Computed values

ordered Ba0.875Sr0.125TiO3 (space group I4mm, #107), (110) slab, half a plane of O termination above Ba3SrTi4O4 and, on the other side, half a plane of O termination above Ba4Ti4O4; r2SCAN meta-GGA; mean surface energy γ: 1.19 J m⁻²; height of occupied surface states above the valence-band maximum (VBM): 0.17 eV; azimuthally averaged mean surface stress (tensile > 0): 0.0 N/m
InWO4 (space group P2_1/c, #14), (11-1) slab, O termination above O and In2W2O4; r2SCAN+U; average surface stress (f_xx + f_yy)/2 (positive in tension): 2.2 N/m
Sb2(SO4)3 (space group P2_1/c, #14), native oxygen interstitial, in the growth that favours it most; r2SCAN with HSE06 band edges; formation energy E_f of the defect with charge +2 for a Fermi level at the top of the valence band: 0.24 eV; formation energy E_f of the defect with charge +1 for a Fermi level at the top of the valence band: 1.89 eV; formation energy E_f of the defect with charge 0 for a Fermi level at the top of the valence band: 3.18 eV; formation energy E_f of the defect with charge -1 for a Fermi level at the top of the valence band: 4.36 eV; formation energy E_f of the defect with charge -2 for a Fermi level at the top of the valence band: 6.25 eV
TiNbN2 (space group P4/mmm, #123), (110) slab, TiNbN2 termination above TiNbN2; r2SCAN meta-GGA; average surface stress (f_xx + f_yy)/2 (positive in tension): 5.1 N/m